transition-state theory on ωB97M-V//r2SCAN+rVV10 run on β-Si3N4(0001) with 6.0 OH and 6.0 NH per nm², carrying the product of O-H* + Mo(PhEt)2 → O-Mo(PhEt)(PhEt·H)*, reaction Mo(PhEt)(PhEt·H)* + H2 → MoH(PhEt)(PhEt·H)* + H* (with that H on an atom that held the fragment), 1.50 nm² cell, gas at 10 Pa (remark: not checked against measurements; a by-product's leaving isn't counted; a lower path may exist; a product has no bond to the surface, and might desorb; other bonds change too; the product can fall back, so it assumes a further step that takes 1 s; the reference surface relaxed to a lower form; the slab has a lower form; the surface rearranged as it relaxed) finished: common logarithm of the net per-site reaction rate in s⁻¹ at 150 °C, competition from other reactions ignored = -9.5, common logarithm of the net per-site reaction rate in s⁻¹ at 250 °C, competition from other reactions ignored = -7.2, common logarithm of the net per-site reaction rate in s⁻¹ at 350 °C, competition from other reactions ignored = -7.0, common logarithm of the net per-site reaction rate in s⁻¹ at 450 °C, competition from other reactions ignored = -7.5
transition-state theory on rev-vdW-DF2//r2SCAN+rVV10 run on Ge(100)-(2×1), with one H on each dimer atom, reaction B2H6 → B2H5* + H* (with further changes of bonds), 1.28 nm² cell, gas at 10 Pa (remark: this method missed its lab check on sticking probabilities; a lower path may exist; other bonds change too; the product can fall back, so it assumes a further step that takes 1 s; with estimated vibrations) finished: common logarithm of the net per-site reaction rate in s⁻¹ at 150 °C, competition from other reactions ignored = -28.5, common logarithm of the net per-site reaction rate in s⁻¹ at 250 °C, competition from other reactions ignored = -25.2, common logarithm of the net per-site reaction rate in s⁻¹ at 350 °C, competition from other reactions ignored = -23.0, common logarithm of the net per-site reaction rate in s⁻¹ at 450 °C, competition from other reactions ignored = -21.4
transition-state theory on optB88-vdW//r2SCAN+rVV10 run on bare TaN(100) (cubic, distorted), reaction RuCpEt(CO)2 → RuC9H10O2* (in which its C bonds to the surface's N; RuCpEt(CO)2 = dicarbonyl(cyclopentadienyl)(ethyl)ruthenium), 1.54 nm² cell, gas at 10 Pa (remark: r2SCAN+rVV10 missed its lab check on sticking probabilities; a structure isn't fully relaxed; its electronic state is in doubt; the ideal slab's distortion is peculiar to this cell; the product can fall back, so it assumes a further step that takes 1 s; with estimated vibrations) finished: common logarithm of the net per-site reaction rate in s⁻¹ at 150 °C, competition from other reactions ignored = -1.8, common logarithm of the net per-site reaction rate in s⁻¹ at 250 °C, competition from other reactions ignored = -1.4, common logarithm of the net per-site reaction rate in s⁻¹ at 350 °C, competition from other reactions ignored = -1.2, common logarithm of the net per-site reaction rate in s⁻¹ at 450 °C, competition from other reactions ignored = -1.0
transition-state theory on rev-vdW-DF2//r2SCAN+rVV10 run on model native oxide of Mo: a-MoO3, 4.1 OH nm⁻², reaction O-[C6H11]* + Ru(EtCp)2 → O-Ru(EtCp)* + [C6H11]EtCp (Ru(EtCp)2 = bis(ethylcyclopentadienyl)ruthenium) at a full inhibitor layer of 3-hexyne (bound by hexyne + H* → C6H11*; 2.7 per nm²), less one molecule per cell,, 1.46 nm² cell, gas at 10 Pa (remark: not checked against measurements; one patch of a glass that a learned potential made; with estimated vibrations) finished: common logarithm of the net per-site reaction rate in s⁻¹ at 150 °C, competition from other reactions ignored = -36.3, common logarithm of the net per-site reaction rate in s⁻¹ at 250 °C, competition from other reactions ignored = -29.6, common logarithm of the net per-site reaction rate in s⁻¹ at 350 °C, competition from other reactions ignored = -25.0
transition-state theory on r2SCAN+rVV10 run on OH-terminated amorphous HfO2 (6.7 OH nm⁻²), reaction [C3H7O]* + Hf(NMe2)4 → NMe2* + [C3H7O]Hf(NMe2)3 (Hf(NMe2)4 = tetrakis(dimethylamido)hafnium) at a full inhibitor layer of isopropanol (bound by iPrOH + OH* → C3H7O* + H2O; 5.0 per nm²), 1.19 nm² cell, gas at 10 Pa (remark: not checked against measurements; from a constrained structure, not a true saddle; one patch of a glass that a learned potential made; the separated products may be too high; the top may be a constrained point on the way into the layer; with estimated vibrations) finished: common logarithm of the net per-site reaction rate in s⁻¹ at 150 °C, competition from other reactions ignored = -30.7, common logarithm of the net per-site reaction rate in s⁻¹ at 250 °C, competition from other reactions ignored = -26.3, common logarithm of the net per-site reaction rate in s⁻¹ at 350 °C, competition from other reactions ignored = -23.3
transition-state theory on rev-vdW-DF2//r2SCAN+rVV10 run on OH-terminated amorphous SiO2 (4.1 OH nm⁻²), reaction O-[C3H9Si]* + TiBr4 → O-TiBr3* + [C3H9Si]Br at a full inhibitor layer of (dimethylamino)trimethylsilane (bound by SiMe3(NMe2) + H* → SiC3H9* + C2H7N; 2.8 per nm²), less one molecule per cell,, 1.45 nm² cell, gas at 10 Pa (remark: not checked against measurements; one patch of a glass that a learned potential made; the slab has a lower form; with estimated vibrations) finished: common logarithm of the net per-site reaction rate in s⁻¹ at 250 °C, competition from other reactions ignored = -16.6, common logarithm of the net per-site reaction rate in s⁻¹ at 400 °C, competition from other reactions ignored = -13.0, common logarithm of the net per-site reaction rate in s⁻¹ at 550 °C, competition from other reactions ignored = -10.6
transition-state theory on rev-vdW-DF2//r2SCAN+rVV10 run on bare Cu(111) slab, reaction Ru(C6H6)(chd) → C12H13Ru* + H* (by C-H scission; Ru(C6H6)(chd) = (benzene)(1,3-cyclohexadiene)ruthenium) at a full inhibitor layer of butanethiol (bound by BuSH → C4H9S* + ½ H2; 6.1 per nm²), less one molecule per cell,, 1.48 nm² cell, gas at 10 Pa (remark: not checked against measurements; assumes that the H is carried off; with estimated vibrations) finished: common logarithm of the net per-site reaction rate in s⁻¹ at 150 °C, competition from other reactions ignored = -28.9, common logarithm of the net per-site reaction rate in s⁻¹ at 250 °C, competition from other reactions ignored = -23.5, common logarithm of the net per-site reaction rate in s⁻¹ at 350 °C, competition from other reactions ignored = -19.8
transition-state theory on rev-vdW-DF2//r2SCAN+rVV10 run on bare Ru(0001) slab, reaction [C6H9]* + RuO4 → [C6H9]O2RuO2* at a full inhibitor layer of 1-hexyne (bound by BuCCH → C6H9* + ½ H2; 6.3 per nm²), less one molecule per cell,, 1.57 nm² cell, gas at 10 Pa (remark: not checked against measurements; from a constrained structure, not a true saddle; the adsorbed precursor is ionized, so this holds only at about one per cell; the rate leaves out the wait in a deeper state, so may be far too fast; the top may be a constrained point on the way into the layer; with estimated vibrations) finished: common logarithm of the net per-site reaction rate in s⁻¹ at 150 °C, competition from other reactions ignored = 3.4, common logarithm of the net per-site reaction rate in s⁻¹ at 250 °C, competition from other reactions ignored = 2.9, common logarithm of the net per-site reaction rate in s⁻¹ at 350 °C, competition from other reactions ignored = 1.7